With r2SCAN+rVV10, we obtain for Cs2LaS2 [R-3m, No. 166] a calculated energy gap of 0.00 eV.
With r2SCAN meta-GGA, we obtain for LuRh [Pm-3m, No. 221] a calculated energy gap of 0.00 eV.
Calculations on perovskite strontium cobaltite with DFT (PBE) yield a calculated energy gap of 0.00 eV.
With HSE06 hybrid DFT, we obtain for KLuTa2O7 [I-4m2, No. 119] a calculated energy gap of 3.76 eV.
With r2SCAN+U, we obtain for Sr2FeO4 [Cmce, No. 64] a calculated energy gap of 0.47 eV.
With r2SCAN meta-GGA, we obtain for Na3BiZn2O6 [C2/m, No. 12] a calculated energy gap of 1.72 eV.
With HSE06 hybrid DFT, we obtain for HoTaO4 [C2/c] (remark: 4f levels left out) a calculated energy gap of 5.74 eV.
With HSE06 hybrid DFT, we obtain for NaBaYWO6 [F-43m, No. 216] a calculated energy gap of 3.97 eV.
Calculations on InAlS3 [P61, No. 169] with HSEsol yield a calculated energy gap of 3.46 eV.
With HSE06 hybrid DFT, we obtain for HfO(OH)Cl [C2/m, No. 12] a calculated energy gap of 5.92 eV.
With HSE06 hybrid DFT, we obtain for calcium metatantalate (CaTa2O6) [Pmc21, No. 26] a calculated energy gap of 4.57 eV. Experimentally, CaTa2O6 (phase not stated) has a band gap of 4.0 eV.
With r2SCAN meta-GGA, we obtain for Li8IrO6 [R-3, No. 148] a calculated energy gap of 0.27 eV.
Calculations on Bi2SF4 [R-3m] with HSE06 hybrid DFT yield a calculated energy gap of 3.27 eV.
With GW (G0W0 from r2SCAN), we obtain for K2PdO2 [Immm] (start: r²SCAN) a calculated energy gap of 3.67 eV.
With r2SCAN+U, we obtain for HeCoF3 [Cmmm, No. 65] a calculated energy gap of 2.06 eV.
With r2SCAN+rVV10, we obtain for RbBaPdS7 [C2/m] a calculated energy gap of 0.93 eV.
Calculations on Li9Mn4Ti3O16 [P1] with r2SCAN meta-GGA yield a calculated energy gap of 0.00 eV.
With HSE06 hybrid DFT, we obtain for KCuZnTe2 [I-4m2] a calculated energy gap of 1.86 eV.
Calculations on LiPbLuO4 [Cc, No. 9] with r2SCAN meta-GGA yield a calculated energy gap of 2.08 eV.
With HSE06 hybrid DFT, we obtain for selenium dibromide (SeBr2) [Pnn2, No. 34] a calculated energy gap of 2.09 eV.
Calculations on Li2CrH7 [Imm2] with r2SCAN meta-GGA yield a calculated energy gap of 0.76 eV.
With r2SCAN meta-GGA, we obtain for MnCo3B2 [Fmm2, No. 42] a calculated energy gap of 0.00 eV.
Calculations on KLiMg2H6 [C2/m, No. 12] with HSE06 hybrid DFT yield a calculated energy gap of 4.50 eV.
With r2SCANh, we obtain for SrInGeH [P3m1, No. 156] a calculated energy gap of 1.14 eV.